Relaxed structures from a DFT study of these cases:
- B on Si's site with added H near the interface of nitrided SiO2 on the polar faces of 4H-SiC
- B on Si's site near the interface of nitrided SiO2 on the polar faces of 4H-SiC

They can include metastable forms and reference structures, such as a clean host or a free molecule. Learned potentials proposed many of the starting structures, and made any amorphous part.

A periodic cell (BC83H4N13O62Si121), relaxed in r2SCAN:
284
Lattice="11.0972 0 0 -0.4268 11.089 0 -0.4669 -0.38 26.8402" pbc="T T T"
C 7.976 0.698 0.546
C 2.017 2.055 0.716
C 3.276 7.285 0.701
C 0.199 7.943 0.69
C 10.12 2.936 0.799
C 6.331 6.511 0.759
N 4.993 1.373 0.928
C 1.205 5.053 0.868
N 8.363 8.782 0.89
N 5.393 9.562 0.871
N 2.438 10.245 0.946
N 10.533 10.966 0.9
N 7.084 3.604 0.975
N 4.182 4.279 0.979
N 9.24 5.82 1.01
Si 9.719 1.131 1.31
Si 5.016 7.849 1.286
Si 1.983 8.546 1.338
Si 10.036 9.284 1.297
Si 7.092 10.003 1.256
Si 1.566 0.32 1.363
Si 6.669 1.898 1.353
Si 3.746 2.584 1.368
Si 0.754 3.327 1.429
Si 8.767 4.132 1.433
Si 5.831 4.772 1.44
Si 2.933 5.51 1.433
Si 8.038 7.071 1.406
Si 4.126 10.754 1.366
Si -0.168 6.244 1.47
C 9.671 1.129 3.214
C 6.696 1.852 3.244
C 4.981 7.768 3.203
C 1.981 8.493 3.236
C 10.114 9.232 3.212
C 7.115 10.024 3.186
C 1.566 0.373 3.253
C 3.699 2.586 3.265
C 0.735 3.328 3.296
C 8.822 4.084 3.3
C 5.843 4.823 3.306
C 2.87 5.559 3.302
C -0.128 6.28 3.322
C 7.967 7.051 3.28
C 4.128 10.729 3.255
Si 8.824 10.481 3.843
Si 6.263 0.136 3.881
Si 3.273 0.864 3.899
Si 0.288 1.6 3.888
Si 8.393 2.35 3.886
Si 5.412 3.084 3.904
Si 2.441 3.823 3.921
Si 10.539 4.553 3.929
Si 7.545 5.322 3.923
Si 4.572 6.058 3.91
Si 1.581 6.784 3.916
Si 9.678 7.529 3.903
Si 6.687 8.292 3.862
Si 3.698 9.002 3.871
Si 0.71 9.733 3.877
C 8.82 10.473 5.747
C 6.259 0.133 5.785
C 3.272 0.868 5.798
C 0.286 1.601 5.781
C 8.393 2.349 5.775
C 5.414 3.087 5.794
C 2.436 3.829 5.807
C 10.543 4.558 5.812
C 7.545 5.315 5.803
C 4.569 6.059 5.798
C 1.578 6.791 5.81
C 9.675 7.521 5.786
C 6.682 8.276 5.771
C 3.699 9.002 5.781
C 0.712 9.73 5.776
Si 1.563 0.364 6.407
Si 9.667 1.109 6.377
Si 6.691 1.857 6.414
Si 3.71 2.594 6.425
Si 0.731 3.321 6.425
Si 8.823 4.077 6.408
Si 5.839 4.817 6.423
Si 2.866 5.56 6.423
Si -0.137 6.296 6.414
Si 7.965 7.04 6.415
Si 4.982 7.78 6.42
Si 1.997 8.517 6.436
Si 10.099 9.241 6.394
Si 7.113 9.993 6.402
Si 4.124 10.727 6.423
C 9.657 1.107 8.246
C 1.547 0.354 8.294
C 6.692 1.863 8.304
C 3.714 2.594 8.309
C 0.738 3.317 8.317
C 8.821 4.082 8.282
C 5.835 4.814 8.313
C 2.869 5.562 8.302
C -0.138 6.301 8.292
C 7.966 7.031 8.308
C 4.98 7.775 8.313
C 1.996 8.527 8.345
C 10.092 9.233 8.276
C 7.109 9.989 8.298
C 4.119 10.731 8.325
Si 7.964 0.627 8.926
Si 4.991 1.369 8.949
Si 2.031 2.038 8.94
Si 10.087 2.827 8.868
Si 7.124 3.59 8.938
Si 1.158 5.084 8.899
Si 9.261 5.798 8.933
Si 6.258 6.539 8.945
Si 8.389 8.757 8.929
Si 5.402 9.494 8.948
Si 10.491 10.961 8.873
Si 4.132 4.322 8.954
Si 3.275 7.284 8.965
Si 0.28 8.019 8.95
Si 2.404 10.265 8.999
C 10.093 2.82 10.72
C 10.343 10.921 10.736
C 7.953 0.634 10.826
C 5.004 1.379 10.846
C 2.067 1.95 10.827
C 7.144 3.6 10.835
C 1.171 5.079 10.757
C 9.275 5.798 10.836
C 6.262 6.538 10.842
C 8.379 8.753 10.824
C 5.4 9.484 10.849
C 4.14 4.333 10.865
C 3.264 7.296 10.87
C 0.278 8.02 10.86
C 2.383 10.339 10.94
H 0.669 0.129 11.064
Si 0.755 3.283 11.165
Si 9.658 1.142 11.428
Si 8.877 4.061 11.443
Si 7.978 7.033 11.439
Si 6.699 1.88 11.451
Si 3.721 2.603 11.487
Si 5.866 4.819 11.488
Si 2.84 5.552 11.499
Si -0.111 6.265 11.493
Si 4.979 7.752 11.499
Si 1.975 8.546 11.504
Si 10.074 9.24 11.463
Si 7.108 9.995 11.456
Si 4.157 10.744 11.482
B 2.05 0.516 11.662
C 0.757 3.346 12.881
C 9.752 1.167 13.323
C 6.709 1.889 13.322
C 8.013 7.062 13.303
C 7.128 10.01 13.344
C 1.68 0.437 13.36
C 3.725 2.628 13.393
C 8.921 4.053 13.364
C 5.923 4.839 13.404
C 2.838 5.512 13.439
C 4.982 7.727 13.422
C 1.989 8.492 13.376
C 10.131 9.322 13.366
C 4.175 10.722 13.368
C -0.112 6.256 13.451
Si 0.409 1.827 13.847
Si 8.437 2.36 13.932
Si 2.235 3.742 13.905
Si -0.354 4.38 13.914
Si 7.683 5.337 13.933
Si 3.705 8.995 13.935
Si 8.825 10.556 13.939
Si 6.284 0.165 13.961
Si 3.378 0.902 14.016
Si 5.453 3.137 14.008
Si 9.696 7.593 13.954
Si 6.715 8.266 13.976
Si 0.753 9.774 14.015
Si 4.566 5.969 14.065
Si 1.583 6.747 14.089
C 0.761 3.275 15.196
O 7.976 5.467 15.547
H 6.725 8.259 15.458
O 3.66 0.975 15.646
O 8.423 2.193 15.572
O 3.505 8.969 15.558
O 8.576 10.741 15.578
N 6.327 0.416 15.707
O 4.565 5.685 15.706
N 9.518 7.803 15.664
N 5.406 3.11 15.771
N 0.745 9.478 15.783
N 1.65 6.835 15.866
Si 7.952 0.758 16.203
Si 5.081 1.471 16.311
H 0.746 3.236 16.285
Si 2.138 8.486 16.286
Si 9.009 6.347 16.433
Si 5.034 4.505 16.743
O 10.384 5.476 16.7
Si -0.609 8.821 16.678
Si 0.629 6.298 17.179
O 6.149 5.186 17.716
O 0.046 7.732 17.71
O 7.947 0.876 17.782
O 3.938 3.944 17.844
O 8.249 6.793 17.759
O 2.582 8.495 17.818
O 9.775 9.729 17.816
O 4.918 1.524 17.927
Si 6.898 6.365 18.524
O 1.173 5.696 18.607
O 5.979 7.691 18.686
O 0.303 0.671 18.833
Si 4.015 2.605 18.769
O 2.529 2.019 18.997
Si 10.029 10.49 19.216
Si 7.642 0.396 19.286
O 6.046 10.353 19.331
Si 2.48 8.887 19.366
O 2.104 10.458 19.422
Si 1.733 0.769 19.596
Si 5.552 8.848 19.739
O 9.023 -0.232 19.802
O 7.452 5.822 19.935
Si 0.695 6.403 20.029
O 3.963 8.781 19.985
O 7.43 1.747 20.145
O 10.153 6.237 20.121
O 1.445 7.862 20.095
O 4.653 2.826 20.228
O -0.36 9.819 20.552
Si 8.818 5.535 20.756
O 8.942 3.906 20.874
O 6.237 8.45 21.143
O 1.401 0.889 21.192
Si 7.938 2.719 21.351
O 1.202 5.672 21.389
Si 5.144 2.623 21.751
Si 0.21 10.677 21.831
O 6.566 3.387 21.924
O 5.445 1.075 22.152
O 8.575 6.152 22.221
O 7.581 10.439 22.162
O 8.674 1.84 22.502
Si 6.601 9.21 22.504
O 10.521 0.018 22.782
O 3.997 3.12 22.761
O 1.27 9.907 22.791
Si 8.97 0.327 23.005
Si 1.296 5.786 22.995
O 5.298 9.807 23.246
O 2.346 6.927 23.449
Si 5.277 0.238 23.529
O 1.837 4.374 23.535
Si 7.728 6.619 23.493
O 7.337 8.173 23.457
O 6.393 5.715 23.665
O -0.098 6.122 23.732
O 3.715 0.234 23.863
Si 3.186 3.663 24.038
Si 2.036 10.362 24.153
O 8.618 0.01 24.572
O 4.587 7.323 24.703
O 6.134 0.864 24.775
O 4.196 4.685 24.783
Si 5.294 5.866 24.831
O 8.634 6.536 24.809
Si 2.989 7.529 24.795
O 2.574 9.066 24.931
O 1.502 0.134 25.119
O 2.641 2.539 25.069
Si 10.123 6.048 25.093
O -0.061 2.157 25.207
O 8.26 2.366 25.349
Si 7.593 0.863 25.513
O 9.974 4.466 25.46
Si 1.417 1.653 25.678
Si 9.726 2.908 25.82
O 2.519 6.706 26.122
O -0.291 7.14 26.12
O 6.127 5.861 26.209
H 0.785 4.68 26.618

A periodic cell (BC83H4N13O62Si121, charge -1, net moment 1 μB), relaxed in r2SCAN:
284
Lattice="11.0972 0 0 -0.4268 11.089 0 -0.4669 -0.38 26.8402" pbc="T T T"
C 7.987 0.71 0.543
C 2.029 2.07 0.71
C 3.288 7.3 0.695
C 0.209 7.96 0.686
C 10.13 2.949 0.794
C 6.341 6.527 0.754
N 5.008 1.388 0.921
C 1.216 5.07 0.86
N 8.377 8.798 0.887
N 5.408 9.577 0.866
N 2.452 10.261 0.939
N 10.546 10.982 0.895
N 7.095 3.618 0.965
N 4.194 4.297 0.967
N 9.252 5.836 1.002
Si 9.731 1.145 1.312
Si 5.028 7.865 1.286
Si 1.996 8.563 1.335
Si 10.048 9.301 1.301
Si 7.105 10.018 1.261
Si 1.579 0.335 1.365
Si 6.683 1.913 1.353
Si 3.761 2.6 1.363
Si 0.765 3.343 1.424
Si 8.777 4.146 1.431
Si 5.843 4.788 1.435
Si 2.945 5.527 1.427
Si 8.05 7.088 1.406
Si 4.141 10.769 1.366
Si -0.157 6.263 1.467
C 1.581 0.391 3.249
C 9.686 1.144 3.212
C 6.715 1.866 3.24
C 4.995 7.786 3.199
C 1.994 8.511 3.229
C 10.129 9.253 3.211
C 7.131 10.041 3.188
C 4.145 10.745 3.249
C 3.717 2.604 3.254
C 0.747 3.346 3.287
C 8.832 4.099 3.293
C 5.859 4.842 3.296
C 2.884 5.579 3.29
C -0.117 6.303 3.313
C 7.983 7.07 3.277
Si 6.278 0.151 3.886
Si 3.29 0.881 3.895
Si 0.303 1.616 3.888
Si 8.412 2.363 3.894
Si 5.434 3.103 3.895
Si 2.457 3.843 3.909
Si 10.547 4.577 3.917
Si 7.56 5.342 3.922
Si 4.586 6.076 3.907
Si 1.593 6.802 3.912
Si 9.693 7.554 3.91
Si 6.702 8.31 3.866
Si 3.711 9.019 3.871
Si 0.725 9.753 3.882
Si 8.84 10.499 3.854
C 6.276 0.148 5.785
C 3.294 0.887 5.784
C 0.304 1.621 5.774
C 8.421 2.359 5.785
C 5.447 3.108 5.774
C 2.453 3.851 5.784
C 10.547 4.589 5.786
C 7.564 5.339 5.798
C 4.584 6.076 5.79
C 1.59 6.808 5.798
C 9.692 7.556 5.793
C 6.697 8.295 5.77
C 3.712 9.016 5.776
C 0.731 9.754 5.778
C 8.839 10.492 5.758
Si 1.586 0.387 6.412
Si 9.701 1.117 6.409
Si 6.714 1.87 6.419
Si 3.743 2.619 6.393
Si 0.733 3.358 6.391
Si 8.838 4.096 6.406
Si 5.86 4.838 6.419
Si 2.879 5.578 6.416
Si -0.127 6.32 6.41
Si 7.984 7.065 6.423
Si 4.996 7.797 6.423
Si 2.009 8.531 6.439
Si 10.123 9.276 6.429
Si 7.131 10.01 6.415
Si 4.137 10.74 6.427
C 1.595 0.402 8.289
C 9.707 1.106 8.288
C 6.714 1.87 8.304
C 3.761 2.631 8.251
C 0.73 3.371 8.25
C 8.833 4.099 8.274
C 5.86 4.838 8.302
C 2.881 5.581 8.29
C -0.135 6.325 8.28
C 7.988 7.06 8.31
C 4.994 7.791 8.31
C 2.003 8.536 8.334
C 10.129 9.283 8.319
C 7.129 10.004 8.304
C 4.128 10.736 8.324
Si 2.052 2.142 8.828
Si 8 0.636 8.941
Si 4.998 1.377 8.936
Si 10.103 2.846 8.864
Si 7.137 3.601 8.934
Si 4.156 4.348 8.94
Si 1.163 5.118 8.884
Si 9.271 5.815 8.935
Si 6.278 6.563 8.947
Si -0.078 -0.09 8.998
Si 3.285 7.3 8.969
Si 0.29 8.033 8.966
Si 8.421 8.787 8.956
Si 5.416 9.51 8.955
Si 2.404 10.267 9.015
C 2.105 2.286 10.632
C 10.101 2.839 10.71
C 1.161 5.148 10.745
C 8.017 0.632 10.833
C 4.992 1.37 10.827
C 7.142 3.597 10.826
C 4.173 4.36 10.846
C 9.269 5.799 10.835
C 6.281 6.558 10.84
C 8.417 8.781 10.844
C 5.392 9.5 10.849
C -0.015 -0.109 10.91
C 3.275 7.281 10.869
C 0.266 8.007 10.864
C 2.337 10.257 10.931
H 1.776 1.327 11.05
Si 0.737 3.39 11.131
Si 9.769 1.124 11.446
Si 6.709 1.864 11.436
Si 3.727 2.635 11.438
Si 8.871 4.056 11.434
Si 7.994 7.054 11.442
Si 5.877 4.834 11.474
Si 2.85 5.554 11.485
Si -0.126 6.287 11.493
Si 4.978 7.76 11.493
Si 1.953 8.515 11.518
Si 10.15 9.291 11.513
Si 7.117 10 11.456
Si 4.081 10.733 11.468
B 1.015 10.877 11.764
C 0.742 3.301 12.853
C 9.726 1.15 13.342
C 6.683 1.868 13.306
C 3.683 2.585 13.344
C 7.992 7.036 13.311
C 7.102 9.997 13.345
C 1.575 0.329 13.425
C 8.902 4.029 13.354
C 5.903 4.815 13.392
C 2.828 5.478 13.427
C 4.967 7.71 13.419
C 1.968 8.435 13.402
C 10.085 9.276 13.421
C 4.128 10.69 13.353
C -0.131 6.224 13.453
Si 0.384 1.778 13.839
Si 6.241 0.143 13.937
Si 8.409 2.338 13.921
Si 2.217 3.703 13.873
Si -0.366 4.341 13.895
Si 7.661 5.307 13.925
Si 3.675 8.961 13.939
Si 3.295 0.849 13.957
Si 5.411 3.106 13.973
Si 4.551 5.949 14.049
Si 9.668 7.554 13.972
Si 6.696 8.25 13.973
Si 8.798 10.532 13.955
Si 1.569 6.699 14.091
Si 0.708 9.706 14.052
C 0.752 3.246 15.171
O 7.947 5.417 15.547
H 6.71 8.245 15.456
O 3.6 0.956 15.597
O 8.368 2.182 15.566
O 3.491 8.921 15.571
O 8.529 10.727 15.593
N 6.275 0.397 15.686
N 5.348 3.086 15.741
O 4.557 5.675 15.698
N 9.502 7.731 15.691
N 0.73 9.387 15.836
N 1.635 6.757 15.879
Si 7.896 0.746 16.186
Si 5.015 1.443 16.266
H 0.741 3.209 16.261
Si 2.128 8.411 16.292
Si 8.988 6.276 16.441
Si 4.998 4.477 16.721
O 10.358 5.399 16.723
Si -0.619 8.734 16.709
Si 0.612 6.221 17.185
O 6.106 5.141 17.725
O 0.02 7.641 17.749
O 7.892 0.862 17.771
O 3.897 3.919 17.825
O 8.224 6.72 17.769
O 2.585 8.396 17.828
O 9.748 9.645 17.841
O 4.867 1.492 17.89
Si 6.864 6.319 18.524
O 1.16 5.626 18.623
Si 3.974 2.572 18.734
O 5.955 7.655 18.691
O 0.268 0.622 18.821
O 2.49 1.978 18.964
Si 9.995 10.443 19.214
Si 7.608 0.37 19.268
O 6.015 10.323 19.326
Si 2.46 8.835 19.357
O 2.068 10.405 19.383
Si 1.708 0.721 19.561
Si 5.527 8.817 19.736
O 8.989 -0.256 19.786
O 7.413 5.795 19.95
Si 0.672 6.363 20.021
O 3.939 8.755 19.999
O 7.396 1.715 20.139
O 10.129 6.202 20.12
O 1.423 7.823 20.103
O 4.61 2.782 20.202
O -0.396 9.793 20.566
Si 8.792 5.507 20.75
O 8.914 3.877 20.862
O 6.218 8.433 21.143
O 1.399 0.854 21.163
Si 7.901 2.696 21.334
O 1.177 5.642 21.392
Si 5.11 2.606 21.724
Si 0.194 10.664 21.824
O 6.529 3.376 21.891
O 5.424 1.066 22.149
O 8.569 6.12 22.222
O 7.587 10.414 22.157
O 8.632 1.828 22.497
Si 6.595 9.195 22.499
O 3.968 3.119 22.735
O 10.513 0.04 22.773
O 1.25 9.903 22.795
Si 8.957 0.32 22.999
Si 1.282 5.781 22.992
O 5.302 9.804 23.249
O 2.337 6.921 23.437
O 7.328 8.153 23.448
Si 5.274 0.234 23.529
Si 7.725 6.601 23.49
O 1.823 4.374 23.551
O 6.394 5.694 23.664
O -0.106 6.131 23.732
O 3.712 0.223 23.864
Si 3.179 3.66 24.027
Si 2.026 10.358 24.152
O 8.611 0.004 24.567
O 4.583 7.315 24.67
O 6.135 0.868 24.769
O 4.197 4.676 24.768
Si 5.29 5.861 24.823
O 8.63 6.535 24.809
Si 2.987 7.524 24.781
O 2.566 9.058 24.922
O 1.498 0.133 25.119
O 2.647 2.529 25.056
Si 10.121 6.055 25.096
O -0.055 2.162 25.202
O 8.27 2.365 25.34
Si 7.596 0.865 25.512
O 9.977 4.47 25.454
Si 1.421 1.655 25.678
Si 9.732 2.912 25.818
O 2.533 6.706 26.115
O -0.291 7.154 26.113
O 6.121 5.876 26.201
H 0.794 4.697 26.61

A periodic cell (BC83H4N13O62Si121, charge -2), relaxed in r2SCAN:
284
Lattice="11.0972 0 0 -0.4268 11.089 0 -0.4669 -0.38 26.8402" pbc="T T T"
C 7.98 0.697 0.543
C 2.021 2.055 0.713
C 3.281 7.284 0.701
C 0.203 7.942 0.69
C 10.124 2.935 0.797
C 6.332 6.511 0.76
N 4.997 1.371 0.921
C 1.209 5.053 0.863
N 8.368 8.78 0.885
N 5.397 9.559 0.866
N 2.442 10.243 0.939
N 10.538 10.964 0.894
N 7.087 3.603 0.967
N 4.186 4.279 0.972
N 9.244 5.82 1.001
Si 9.724 1.129 1.315
Si 5.02 7.848 1.296
Si 1.988 8.545 1.344
Si 10.04 9.283 1.304
Si 7.096 10 1.264
Si 1.571 0.318 1.369
Si 6.672 1.898 1.358
Si 3.752 2.583 1.374
Si 0.758 3.328 1.433
Si 8.77 4.132 1.437
Si 5.834 4.771 1.444
Si 2.937 5.509 1.437
Si 8.042 7.07 1.411
Si 4.131 10.752 1.373
Si -0.164 6.244 1.474
C 1.571 0.372 3.25
C 9.676 1.128 3.21
C 6.701 1.85 3.24
C 4.985 7.767 3.203
C 1.986 8.491 3.233
C 10.119 9.231 3.209
C 7.12 10.023 3.183
C 3.704 2.584 3.26
C 0.74 3.327 3.292
C 8.825 4.084 3.295
C 5.847 4.822 3.303
C 2.875 5.558 3.297
C -0.124 6.28 3.317
C 7.971 7.05 3.277
C 4.133 10.727 3.252
Si 6.267 0.134 3.889
Si 3.278 0.863 3.907
Si 0.294 1.598 3.895
Si 8.398 2.349 3.891
Si 5.416 3.083 3.91
Si 2.447 3.822 3.927
Si 10.541 4.554 3.933
Si 7.548 5.32 3.93
Si 4.576 6.056 3.919
Si 1.585 6.781 3.923
Si 9.682 7.528 3.911
Si 6.692 8.291 3.871
Si 3.703 9.001 3.88
Si 0.715 9.732 3.885
Si 8.829 10.48 3.851
C 8.825 10.472 5.746
C 6.265 0.132 5.781
C 3.279 0.866 5.792
C 0.292 1.599 5.775
C 8.402 2.348 5.769
C 5.42 3.086 5.789
C 2.442 3.828 5.801
C 10.545 4.559 5.803
C 7.548 5.314 5.802
C 4.573 6.057 5.798
C 1.583 6.786 5.804
C 9.679 7.521 5.784
C 6.687 8.275 5.77
C 3.704 8.999 5.778
C 0.718 9.728 5.772
Si 1.571 0.362 6.422
Si 9.675 1.108 6.389
Si 6.699 1.856 6.42
Si 3.716 2.591 6.438
Si 0.734 3.323 6.428
Si 8.828 4.075 6.415
Si 5.842 4.814 6.438
Si 2.87 5.556 6.436
Si -0.132 6.294 6.423
Si 7.97 7.039 6.426
Si 4.986 7.779 6.435
Si 2.002 8.512 6.445
Si 10.106 9.242 6.408
Si 7.117 9.993 6.416
Si 4.129 10.725 6.439
C 9.666 1.105 8.246
C 1.556 0.352 8.289
C 6.701 1.862 8.291
C 3.718 2.59 8.302
C 0.739 3.321 8.298
C 8.825 4.08 8.279
C 5.838 4.811 8.315
C 2.874 5.556 8.303
C -0.135 6.299 8.29
C 7.97 7.031 8.307
C 4.985 7.775 8.315
C 2.001 8.518 8.334
C 10.1 9.234 8.277
C 7.113 9.989 8.298
C 4.121 10.727 8.322
Si 10.934 -0.125 8.902
Si 7.971 0.627 8.935
Si 10.096 2.827 8.876
Si 7.127 3.586 8.945
Si 1.162 5.078 8.908
Si 9.265 5.797 8.939
Si 8.396 8.76 8.941
Si 4.998 1.367 8.957
Si 2.027 2.042 8.957
Si 4.134 4.309 8.987
Si 6.26 6.538 8.957
Si 3.278 7.28 8.976
Si 0.288 8.019 8.961
Si 5.402 9.499 8.979
Si 2.404 10.254 9.026
C 10.093 2.822 10.721
C 10.378 10.929 10.743
C 7.964 0.633 10.824
C 5.037 1.383 10.819
C 2.054 1.984 10.799
C 7.148 3.599 10.834
C 1.171 5.075 10.759
C 9.277 5.795 10.834
C 6.267 6.537 10.844
C 8.389 8.752 10.827
C 4.146 4.307 10.877
C 3.268 7.286 10.871
C 0.279 8.013 10.863
C 5.399 9.499 10.862
C 2.39 10.29 10.914
H 0.694 0.134 11.11
Si 0.767 3.266 11.168
Si 9.678 1.131 11.421
Si 6.7 1.874 11.445
Si 8.879 4.057 11.441
Si 7.981 7.035 11.436
Si 3.68 2.48 11.537
Si 5.853 4.809 11.482
Si 2.856 5.531 11.493
Si -0.106 6.263 11.49
Si 4.981 7.77 11.493
Si 1.982 8.556 11.497
Si 10.091 9.256 11.46
Si 7.102 9.995 11.451
Si 4.066 10.81 11.526
B 2.344 0.6 11.786
C 0.763 3.335 12.889
C 9.749 1.17 13.313
C 6.708 1.885 13.323
C 8.019 7.06 13.303
C 7.146 10.008 13.342
C 3.732 2.674 13.435
C 8.923 4.054 13.361
C 5.931 4.838 13.401
C 2.837 5.519 13.433
C -0.112 6.253 13.446
C 4.987 7.719 13.419
C 1.99 8.501 13.385
C 10.14 9.317 13.37
C 4.206 10.69 13.399
C 1.655 0.436 13.457
Si 3.377 0.901 13.907
Si 0.418 1.808 13.866
Si 8.439 2.356 13.916
Si 2.244 3.744 13.913
Si -0.348 4.373 13.909
Si 7.683 5.334 13.921
Si 9.703 7.593 13.942
Si 3.719 8.993 13.939
Si 8.841 10.557 13.927
Si 6.292 0.149 13.959
Si 5.449 3.141 14.006
Si 4.568 5.965 14.049
Si 6.716 8.268 13.965
Si 0.756 9.802 14.029
Si 1.584 6.75 14.069
C 0.751 3.297 15.203
H 6.733 8.257 15.449
O 7.966 5.463 15.547
O 3.697 0.978 15.601
O 8.441 2.197 15.565
O 3.519 8.924 15.57
O 8.603 10.74 15.577
N 6.356 0.408 15.712
O 4.575 5.681 15.704
N 9.529 7.787 15.665
N 5.447 3.106 15.78
N 0.753 9.457 15.812
N 1.638 6.812 15.865
Si 7.973 0.76 16.182
Si 5.087 1.458 16.278
H 0.728 3.273 16.293
Si 2.141 8.46 16.274
Si 9.003 6.338 16.422
Si 5.041 4.492 16.723
O 10.365 5.46 16.73
Si -0.598 8.798 16.68
Si 0.622 6.281 17.168
O 6.136 5.178 17.731
O 0.039 7.707 17.731
O 7.987 0.876 17.773
O 3.941 3.937 17.836
O 8.243 6.789 17.756
O 2.589 8.446 17.819
O 9.771 9.699 17.83
O 4.93 1.509 17.914
Si 6.892 6.362 18.509
O 1.171 5.679 18.608
Si 4.02 2.586 18.733
O 5.972 7.69 18.683
O 0.289 0.665 18.837
O 2.53 2.003 18.977
Si 10.02 10.476 19.21
Si 7.65 0.395 19.259
Si 2.479 8.87 19.348
O 6.051 10.354 19.319
O 2.087 10.438 19.399
Si 1.733 0.756 19.57
Si 5.549 8.853 19.724
O 9.019 -0.238 19.811
O 7.443 5.836 19.937
Si 0.692 6.399 20.012
O 3.961 8.794 19.987
O 7.425 1.739 20.134
O 10.149 6.238 20.125
O 1.451 7.854 20.106
O 4.636 2.804 20.214
O -0.367 9.813 20.557
Si 8.81 5.536 20.742
O 8.931 3.905 20.861
O 6.233 8.458 21.134
O 1.416 0.88 21.176
Si 7.928 2.715 21.332
O 1.191 5.667 21.383
Si 5.135 2.612 21.729
Si 0.213 10.681 21.819
O 6.555 3.381 21.906
O 5.445 1.069 22.148
O 8.574 6.137 22.219
O 7.591 10.433 22.167
O 8.664 1.843 22.492
Si 6.604 9.208 22.495
O 10.527 0.039 22.772
O 3.994 3.111 22.75
O 1.266 9.912 22.789
Si 8.973 0.334 23
Si 1.29 5.784 22.985
O 5.305 9.805 23.246
O 2.337 6.925 23.444
O 7.333 8.162 23.445
Si 5.283 0.237 23.526
O 1.837 4.372 23.525
Si 7.728 6.609 23.488
O 6.396 5.705 23.664
O -0.1 6.117 23.731
O 3.721 0.23 23.862
Si 3.184 3.658 24.026
Si 2.037 10.363 24.149
O 8.626 0.015 24.568
O 4.584 7.317 24.674
O 6.143 0.864 24.768
O 4.195 4.681 24.768
Si 5.292 5.863 24.826
O 8.635 6.536 24.804
Si 2.988 7.525 24.789
O 2.574 9.063 24.92
O 1.504 0.135 25.113
O 2.639 2.536 25.057
Si 10.124 6.046 25.095
O -0.058 2.158 25.204
O 8.265 2.365 25.343
Si 7.6 0.861 25.518
O 9.973 4.463 25.451
Si 1.419 1.653 25.683
Si 9.729 2.906 25.825
O 2.53 6.704 26.117
O -0.289 7.141 26.114
O 6.119 5.869 26.204
H 0.79 4.679 26.614
